With ωB97X-D3(BJ), we obtain for the gas-phase protolysis Ti(NH2)3I + NH3 → Ti(NH2)4 + HI a length of the newly formed Ti–N bond in the first product of 1.89 Å, a Mayer bond order of the new Ti-N bond in the first product of 1.06, a partial atomic charge (Hirshfeld) on Ti in product 1 of 0.58 e, a length of the newly formed H–I bond in the second product of 1.61 Å and a Mayer bond order of the new H-I bond in the second product of 0.99.